{"compound": "calcite-type ScBO3", "space_group": "R-3c", "system": "temperature: 600 K", "method": "r²SCAN", "κL [W m⁻¹ K⁻¹]": 8.5, "isotopically pure κph [W m⁻¹ K⁻¹]": 8.7, "lattice thermal conductivity of a polycrystal with 100 nm grains [W m⁻¹ K⁻¹]": 6.9, "thermal diffusivity α (lattice only) [mm²/s]": 2.4, "constant-volume volumetric heat capacity ρc_v [MJ/(m³ K)]": 3.50, "heat-capacity-weighted relative anharmonic linewidth (% of phonon frequency)": 2.5}
{"compound": "NiGa2Se4", "space_group": "P-3m1", "system": "temperature: 600 K", "method": "r2SCAN+rVV10", "κL,a [W m⁻¹ K⁻¹]": 6.8, "phonon thermal conductivity along b [W m⁻¹ K⁻¹]": 6.8, "κph ∥ c [W m⁻¹ K⁻¹]": 0.83}